Computed values

reedmergnerite (NaSi$_3$BO$_8$); vdW-DF2; isotropic shear modulus 48.5 GPa; Young's modulus of a randomly oriented polycrystal 120 GPa; Poisson's ratio (polycrystalline average) 0.239; stiffness matrix element C11 213 GPa; stiffness matrix element C12 18.2 GPa; stiffness matrix element C13 49.1 GPa